Simulation summary

crystal; space group; system; method; remark; work function [eV]
Ba2PdGe; -; film with its surfaces parallel to the (11-20) planes, about 9 Å thick, orientation given in the ordered crystal's axes, with gold in place of the outermost palladium; HSE06 hybrid DFT; doubtful: this k-mesh is coarse for a metal; 2.7
NbZnGa; P4/nmm; (100) surface, 9.2 Å film; optB88-vdW; -; 4.2
(100) Cu5Ge surface; C2/m; t_film = 11.4 Å; HSE12s; -; 3.9
(100) PtSnTe surface; Pca21; t_film = 6.5 Å; r2SCAN meta-GGA; -; 4.4